1. Cd3PbSTe3 (P3m1): PET-OMat-S+D3(BJ) (machine-learned potential) (remark: without LO-TO splitting) top optical phonon 247 cm-1
2. Cs2GeCl2I2 (I4/mmm): r²SCAN energy of formation -1.5 eV/atom
3. MgAsO3 (R-3): LDA mean electronic relative permittivity 5.280, long-wavelength refractive index (mean over directions) 2.298, birefringence (extraordinary less ordinary index) -0.069
4. NbW2Mo3 (Amm2): HSE06 volume 16 Å³/atom
5. ZrSeS4 (No. 10): r²SCAN+D3(BJ) lowest optical phonon at the zone centre (negative if imaginary) -111.3 cm⁻¹
6. sodium silver fluoride (NaAgF2) (No. 11), +1% uniaxial strain parallel to [100]: r²SCAN static permittivity 9
7. titanium iridium bismuth antimonide (Ti2Ir2BiSb) (No. 115): PET-OMAD-S (machine-learned potential) (remark: without LO-TO splitting) top optical phonon 265 cm-1
8. yttrium indium aluminum nitride (Y4InAl2N7) (No. 160): PBEsol0 theoretical smallest direct gap 3.097 eV